Calculated properties

formula & space group & system & method & remark & result \\
\hline
Rh2Pd & I4/mmm & (100) surface, 4.0 Å film & HSE & - & calculated E_gap 0.00 eV \\
Mg₂Cd₃SSe₄ & R3m & (112̄0)-oriented surface, 8.4 Å thin film & LAK & doubtful: it includes the strain energy of another functional's geometry & γ_surf 0.45 J/m2 \\
Y5Ag & P4/mmm & (110) surface, 10.0 Å film & r²SCAN & - & γ_surf 0.96 J/m2 \\
Mg₂CuInSe₄ & Cm & Sn_In center, 1 in every 6 substituted & r²SCAN & doubtful: the moment doesn't fit the electron count, so bands are partly filled on this k-mesh & calculated largest gap near E_F 0.377 eV; calculated highest occupied to lowest unoccupied eigenvalue gap 0.000 eV \\
WMoSiGe₃ & Cm & - & rMS-RPBEl & - & density of electronic states g(E) within roughly 0.4 eV on either side of the Fermi level 0.200 states/eV per atom \\
CoSiGe & F4̄3m & - & PBEsol+DMFT & - & largest local d moment surviving at long times in the paramagnet 0.033 μB; maximum short-time (τ = 0) d-shell moment 1.300 μB; quasi-particle mass in units of the bare band mass 1.137 \\
Y₅Ir₂ & C2/c & (001)-oriented surface, 10.6 Å thin film & GGA-PBEsol & - & γ_surf 1.31 J/m2 \\
Ir₂CoAl₄ & R3̄m & - & BEEF-vdW & - & calculated E_gap 0.00 eV \\
Sc₂GaAl₃N₆ & P3m1 & As_N center (site 5 of 6), 1 in every 24 substituted & GGA-PBEsol & - & unit-cell edge length a 3.044 Å; lattice parameter c 14.72 Å; mean dopant–neighbour distance over the 6 closest atoms 2.289 Å; volumetric strain based on volume per atom 4.202 % \\
Na₂Li₂IrO₄ & C2/m & (001)-oriented surface, 12.0 Å thin film & GGA-PBEsol & - & γ_surf 0.41 J/m2 \\
TiCuSb & I4/mmm & (001)-oriented surface, 20.1 Å thin film & PET-MAD-S 1.6 (machine-learned potential) & - & γ_surf 0.94 J/m2 \\
Au5Sn4 & I4/m & (001) surface, 8.1 Å film & HSE & doubtful & density of electronic states g(E) within roughly 0.2 eV on either side of the Fermi level 0.353 states/eV per atom \\
CaMgGa₂Al & I4̄m2 & (100)-oriented surface, 6.4 Å thin film & PET-OMat-S (machine-learned potential) & - & γ_surf 0.84 J/m2 \\
FrNa₂P & Pmmn & (100)-oriented surface, 9.9 Å thin film & SCAN+rVV10 & - & calculated E_gap 0.35 eV \\
Zr10Ga6N & P-31m & (11-20) surface, 8.1 Å film & r²SCAN & - & workfunction 4.32 eV \\
PbSnSe₂ & - & Pb_Se⁰ center (next to 3 Pb) in a sheet, 36-atom supercell & r2SCAN+rVV10 & doubtful & workfunction 5.38 eV \\